With r²SCAN, we obtain for cubic TaZn7 (space group Fm-3m, no. 225) a volume per atom of 14.8 Å³/atom.
With r²SCAN, we obtain for tetragonal Hf6ZnGa (space group P4/mmm, no. 123) a L* of 82, an a* of -1, a CIELAB b* of 4 and a CIELAB chroma C* of 5.
With r²SCAN+rVV10, we obtain for tetragonal ordered AuIn0.5Al0.5Te2 (space group I-4, no. 82) an energy offset between the first and second valence bands of 0.00 eV.
Calculations on orthorhombic BaPdO2 (space group Cmcm, no. 63) with r²SCAN yield an average Ba Bader charge of 1.55 e, an average Pd Bader charge of 0.74 e and an average O Bader charge of -1.14 e.
With r²SCAN, we obtain for tetragonal BiHfGe2O8 (space group I-4m2, no. 119) a σ_abs/V for a small spherical nanoparticle in water at λ = 400–700 nm of 8.2 μm²/μm³ and a σ_abs/V for a small spherical nanoparticle in water at λ = 700–1350 nm of 14 μm²/μm³.
Calculations on orthorhombic AuBrF (space group Imma, no. 74) with HSE yield a calculated E_g (with SOC) of 0.00 eV.
With r²SCAN, we obtain for HfZr2NbO (space group P4/mmm) an unscreened intraband plasma energy of 4.62 eV, a smallest eigenvalue of the unscreened plasma frequency tensor of 4.55 eV, a lowest-energy plasmon of 9.48 eV, a localized surface plasmon resonance quality factor −ε_1/ε_2 at 633 nm of 0.20, a percentage of solar radiation absorbed by an opaque slab of 38 % and a T_vis of a 10 nm film of 22 %.
With r²SCAN, we obtain for Sc3Ir2Pd (space group P4/mmm) a B_0 of 155 GPa.
Calculations on Ba2Cu(PO4)2 (space group C2/m) with HSE yield a calculated band gap of 4.15 eV.
With r²SCAN, we obtain for orthorhombic Sc2Rh5B4 (space group Fmmm, no. 69) a hyperbolic spectral bandwidth Δ(ħω) of 0.00 eV and an average interband dielectric loss factor ε″ over the 800–2500 nm band of 31.
With r²SCAN, we obtain for tetragonal Sc3TaRh4 (space group P4/mmm, no. 123) a B_0 of 142 GPa.
Calculations on PbLaInCl6 (space group P-31c) with HSE yield a calculated band gap of 4.32 eV.
With HSE, we obtain for tetragonal NiPdUO6 (space group P4_2nm, no. 102) a calculated band gap of 2.37 eV.
With r²SCAN, we obtain for tetragonal CaNb2Rh3 (space group P4/mmm, no. 123) a Drude plasma energy ħΩ_p of 3.37 eV, a Fermi-surface rms average of v_F of 2.69 ×10⁵ m/s, a resistivity–mean free path product (ρλ) of 13.3 ×10⁻¹⁶ Ω m², a minimum plasma frequency of 1.75 eV, a maximum plasma frequency of 3.94 eV and a ρ_0λ along the best axis of 10.1 ×10⁻¹⁶ Ω m².
Calculations on monoclinic Eu2Fe(BO3)2 (space group C2/m, no. 12) with r²SCAN+U yield an effective hole mass parallel to a of 5.8 m0 and a hole effective mass along b of 11 m0.
Calculations on triclinic C16H12N3O4Re (space group P-1, no. 2) with r²SCAN+rVV10 yield an average N Bader charge of -1.33 e, an average H Bader charge of 0.09 e, an average Re Bader charge of 1.59 e, an average C Bader charge of 0.39 e and an average O Bader charge of -1.23 e.
With r²SCAN, we obtain for monoclinic La2Ir2In (space group C2/c, no. 15) a worst-axis resistivity scaling figure of merit ρ_0 × λ of 34.4 ×10⁻¹⁶ Ω m².
Calculations on monoclinic SrHf(AsO4)2 (space group C2/m, no. 12) with r²SCAN shifted to the HSE06 gap yield a RI at 589 nm (along b) of 1.73, a principal refractive index at 589 nm (5° from a) of 1.74 and a refractive index at 589 nm approximately along c* of 1.77.
Calculations on CsRb2LiO2 (space group Pnnm) with r²SCAN+rVV10 yield a calculated direct gap E_g^dir of 2.37 eV.
With r²SCAN, we obtain for orthorhombic Co5Si (space group Cmmm, no. 65) an elastic constant C44 of 150 GPa, an elastic constant C55 of 122 GPa and an elastic constant C66 of 152 GPa.
With r²SCAN, we obtain for tetragonal La2Ir4AuSn3 (space group P-4m2, no. 115) a reflectance dip wavelength of 560 nm and a reflectance at the dip of 46 %.
Calculations on KAuTe (space group P63/mmc) with r²SCAN+rVV10 yield a density of states at the Fermi level of 0.019 per eV per atom.
With r²SCAN+rVV10, we obtain for monoclinic Ba4As2O (space group P2_1/m, no. 11) a ratio of bulk to shear moduli (K/G) of 1.95, a longitudinal wave speed c_L of 3.01 km s⁻¹, a transverse elastic wave velocity v_t of 1.66 km s⁻¹, a mean acoustic wave velocity of 1.85 km s⁻¹, a T_Debye of 170 K and a minimum phonon thermal conductivity of 0.33 W/(m·K).
With r²SCAN, we obtain for rhombohedral Fe3Ni2 (space group R-3m, no. 166) an unscreened intraband plasma energy of 6.75 eV, a smallest eigenvalue of the unscreened plasma frequency tensor of 6.11 eV, a lowest-energy plasmon of 11.51 eV, a localized surface plasmon resonance quality factor −ε_1/ε_2 at 633 nm of 0.31, a percentage of solar radiation absorbed by an opaque slab of 34 % and a T_vis of a 10 nm film of 23 %.
With r²SCAN, we obtain for orthorhombic CrMnB3 (space group Cmcm, no. 63) a magnetic moment of 0.00 μB per atom.
With r²SCAN, we obtain for monoclinic Ca2YScSe4 (space group P2/m, no. 10) an interband contribution to ε_2 at 0.5 eV of 1.5, an interband contribution to ε_2 at 0.75 eV of 1.0, an interband contribution to ε_2 at 1 eV of 2.9, an interband contribution to ε_2 at 1.25 eV of 6.0, an interband contribution to ε_2 at 1.5 eV of 3.4 and an interband contribution to ε_2 at 2 eV of 1.7.
Calculations on hexagonal Y3P2Te (space group P6_3/mmc, no. 194) with r²SCAN+rVV10 yield a partial DOS of Y 4d states at E_F per eV and Y atom of 0.40, a partial DOS of P 3p states at E_F per eV and P atom of 0.037, a partial DOS of Te 5s states at E_F per eV and Te atom of 0.003 and a partial DOS of Te 5p states at E_F per eV and Te atom of 0.037.
Calculations on α-P3N5 (space group C2/c) with r²SCAN yield a ratio of bulk to shear moduli (K/G) of 1.65, a longitudinal wave speed c_L of 10.0 km s⁻¹, a transverse elastic wave velocity v_t of 5.81 km s⁻¹, a mean acoustic wave velocity of 6.45 km s⁻¹, a T_Debye of 831 K and a minimum phonon thermal conductivity of 2.3 W/(m·K).
Calculations on LaScCu2Ge2 (space group P-3m1) with r²SCAN yield a partial DOS of La 5d states at E_F per eV and La atom of 0.64, a partial DOS of La 4f states at E_F per eV and La atom of 0.033, a partial DOS of Sc 3d states at E_F per eV and Sc atom of 0.56, a partial DOS of Cu 3d states at E_F per eV and Cu atom of 0.098, a partial DOS of Ge 4s states at E_F per eV and Ge atom of 0.007 and a partial DOS of Ge 4p states at E_F per eV and Ge atom of 0.15.
Calculations on tetragonal Cs2EuBr4 (space group I4/mmm, no. 139) with r²SCAN+rVV10 yield a magnetic moment of 1.00 μB per atom.
Calculations on orthorhombic Y2GeP (space group Cmcm, no. 63) with r²SCAN yield a volume per atom of 23.0 Å³/atom.
Calculations on orthorhombic NdOsO4 (space group Pna2_1, no. 33) with r²SCAN yield an average electron effective mass of 1.90 m0.